First-principles data

compound & symmetry & case & functional & net magnetic moment [μB per atom] \\
\hline
MnW2B4 & Immm, #71 & - & PBEsol & 0.25 \\
MnCoSn4 & - & (100)-oriented slab, ~10 Å thick, outermost Sn replaced by In & PBEsol & 0.56 \\